{"formula": "HoHg3", "sg": "P6_3/mmc, #194", "xc": "r2SCAN", "Hg–Hg nearest-neighbor distance [angstrom]": 3.11, "minimum holmium–mercury bond distance d_min [angstrom]": 3.11}
{"formula": "TiNb6Mo", "sg": "Cmmm", "xc": "r2SCAN", "calculated band gap [eV]": 0.0}
{"formula": "NbNi2Pd3", "sg": "Cmmm, #65", "xc": "r2SCAN", "electric field gradient Vzz at Nb [×10²¹ V/m²]": -0.53, "asymmetry parameter of the electric field gradient at Nb": 0.40, "magnitude of e²qQ/h at the Nb site [MHz]": 4.09, "highest NQR transition frequency for Nb [MHz]": 0.672, "electric field gradient Vzz at Ni [×10²¹ V/m²]": -3.31, "asymmetry parameter of the electric field gradient at Ni": 0.14}
{"formula": "Zr8C2N3", "sg": "C2/m, #12", "xc": "r2SCAN", "Zr 4d electron count per atom (filled states)": 2.8, "centre of gravity of the occupied Zr 4d states with respect to the Fermi energy [eV]": -2.41, "C 2p electron count per atom (filled states)": 3.3, "centre of gravity of the occupied C 2p states with respect to the Fermi energy [eV]": -3.04, "N 2p electron count per atom (filled states)": 4.1, "centre of gravity of the occupied N 2p states with respect to the Fermi energy [eV]": -4.81}
{"formula": "Ge2SiF8", "sg": "C2/m, #12", "xc": "r2SCAN+rVV10", "calculated band gap [eV]": 5.2}
{"formula": "Zn2ZrF8", "sg": "C2/m, #12", "xc": "HSE06", "calculated Eg^dir [eV]": 7.40, "calculated band gap in the presence of spin-orbit coupling [eV]": 7.06}
{"formula": "AgCuNiF6", "sg": "P-1, #2", "xc": "r2SCAN+U", "electric field gradient Vzz at Cu [×10²¹ V/m²]": 25.0, "asymmetry parameter of the electric field gradient at Cu": 0.20, "magnitude of e²qQ/h at the Cu site [MHz]": 133, "highest NQR transition frequency for Cu [MHz]": 66.8, "electric field gradient Vzz at Ni [×10²¹ V/m²]": 0.98, "asymmetry parameter of the electric field gradient at Ni": 0.60}
{"formula": "Tl2PbCu(NO2)6", "sg": "Fmmm, #69", "xc": "r2SCAN", "calculated Eg^dir [eV]": 0.54, "calculated band gap in the presence of spin-orbit coupling [eV]": 0.41}
{"formula": "VMo2Si", "sg": "P4_2/mmc, #131", "xc": "r2SCAN", "interband contribution to ε2 at 0.5 eV": 55, "interband contribution to ε2 at 0.75 eV": 47, "interband contribution to ε2 at 1 eV": 42, "interband contribution to ε2 at 1.25 eV": 38, "interband contribution to ε2 at 1.5 eV": 41, "interband contribution to ε2 at 2 eV": 38}
{"formula": "ScPd4Zn3", "sg": "R-3m, #166", "xc": "r2SCAN", "interband contribution to ε2 at 3 eV": 11, "interband contribution to ε2 at 5 eV": 6.5}
{"formula": "TmRuGa3", "sg": "Pm-3m, #221", "xc": "r2SCAN", "interband contribution to ε2 at 0.5 eV": 42, "interband contribution to ε2 at 0.75 eV": 24, "interband contribution to ε2 at 1 eV": 18, "interband contribution to ε2 at 1.25 eV": 17, "interband contribution to ε2 at 1.5 eV": 21, "interband contribution to ε2 at 2 eV": 25}
{"formula": "TaV2P", "sg": "Cmcm", "xc": "r2SCAN", "interband contribution to ε2 at 3 eV": 17, "interband contribution to ε2 at 5 eV": 10}